Calculated properties

Ta2MgBaO6 in #146 (wavelength: 633, thickness: 200) was studied in DFT (PBEsol), where its CIE 1976 colour parameter b* equals 34, its chroma equals 36, its flat-surface absorptance averaged over the solar spectrum equals 61 %, its light transmittance τv of a layer of thickness 200 nm under daylight illumination equals 4 %, its spectral width of the hyperbolic region equals 0.00 eV and its reflectance difference between polarizations at 633 nm equals 10 points.
Ti2O3F in #123 (wavelength: 633, thickness: 10) was studied in DFT (PBEsol), where its CIE 1976 colour parameter b* equals -2, its chroma equals 38, its flat-surface absorptance averaged over the solar spectrum equals 54 %, its light transmittance τv of a layer of thickness 10 nm under daylight illumination equals 89 %, its spectral width of the hyperbolic region equals 1.19 eV and its reflectance difference between polarizations at 633 nm equals 29 points.
Within DFT (PBEsol), Li2Y3O5 in C2/m (wavelength: 633, thickness: 200) is found to have a CIE 1976 colour parameter b* of 28, a chroma of 34, a flat-surface absorptance averaged over the solar spectrum of 64 %, a light transmittance τv of a layer of thickness 200 nm under daylight illumination of 5 %, a spectral width of the hyperbolic region of 1.19 eV and a reflectance difference between polarizations at 633 nm of 64 points.
Pd2TiLi in #225 (wavelength: 633, thickness: 10) was studied in DFT (PBEsol), where its CIE 1976 colour parameter b* equals 6, its chroma equals 9, its flat-surface absorptance averaged over the solar spectrum equals 42 %, its light transmittance τv of a layer of thickness 10 nm under daylight illumination equals 21 %, its spectral width of the hyperbolic region equals 0.00 eV and its reflectance difference between polarizations at 633 nm equals 0 points.
In2MoS2 in P3m1 (wavelength: 633, thickness: 10) was studied in r²SCAN+rVV10, where its CIE 1976 colour parameter b* equals -1, its chroma equals 13, its flat-surface absorptance averaged over the solar spectrum equals 29 %, its light transmittance τv of a layer of thickness 10 nm under daylight illumination equals 40 %, its spectral width of the hyperbolic region equals 0.32 eV and its reflectance difference between polarizations at 633 nm equals 5 points.
Pt2PdIr2Li5 in #187 (wavelength: 633, thickness: 10) was studied in r²SCAN+rVV10, where its CIE 1976 colour parameter b* equals -5, its chroma equals 5, its flat-surface absorptance averaged over the solar spectrum equals 38 %, its light transmittance τv of a layer of thickness 10 nm under daylight illumination equals 35 %, its spectral width of the hyperbolic region equals 0.74 eV and its reflectance difference between polarizations at 633 nm equals 32 points.
Mo6BaS8 Chevrel phase (wavelength: 633, thickness: 10) was studied in DFT (PBEsol), where its CIE 1976 colour parameter b* equals -4, its chroma equals 5, its flat-surface absorptance averaged over the solar spectrum equals 60 %, its light transmittance τv of a layer of thickness 10 nm under daylight illumination equals 33 %, its spectral width of the hyperbolic region equals 0.00 eV and its reflectance difference between polarizations at 633 nm equals 5 points.
half-Heusler SnPtSc (wavelength: 633, thickness: 10) was studied in DFT (PBEsol), where its CIE 1976 colour parameter b* equals 0.00, its chroma equals 6, its flat-surface absorptance averaged over the solar spectrum equals 54 %, its light transmittance τv of a layer of thickness 10 nm under daylight illumination equals 23 %, its spectral width of the hyperbolic region equals 0.00 eV and its reflectance difference between polarizations at 633 nm equals 0 points.
Within DFT (PBEsol), Na3Cu4S4 in P2/m (wavelength: 633, thickness: 10) is found to have a CIE 1976 colour parameter b* of -5, a chroma of 5, a flat-surface absorptance averaged over the solar spectrum of 72 %, a T_vis (10 nm film) of 74 % and a spectral width of the hyperbolic region of 1.19 eV.
Within DFT (r2SCAN), Nb16Ac2Ba5O40 in #10 (wavelength: 555, thickness: 200) is found to have a CIE 1976 colour parameter b* of 3, a chroma of 8, a flat-surface absorptance averaged over the solar spectrum of 69 %, a light transmittance τv of a layer of thickness 200 nm under daylight illumination of 3 %, a spectral width of the hyperbolic region of 0.00 eV and a reflectance difference between polarizations at 555 nm of 10 points.
YSeS in #129 (wavelength: 633, thickness: 10) was studied in DFT (PBEsol), where its CIE 1976 colour parameter b* equals 31, its chroma equals 35, its flat-surface absorptance averaged over the solar spectrum equals 44 %, its light transmittance τv of a layer of thickness 10 nm under daylight illumination equals 80 %, its spectral width of the hyperbolic region equals 1.80 eV and its reflectance difference between polarizations at 633 nm equals 48 points.
Cu2KS2 in #12 (wavelength: 633, thickness: 10) was studied in DFT (PBE), where its CIE 1976 colour parameter b* equals 2, its chroma equals 2, its flat-surface absorptance averaged over the solar spectrum equals 72 %, its T_vis (10 nm film) equals 80 % and its spectral width of the hyperbolic region equals 0.31 eV.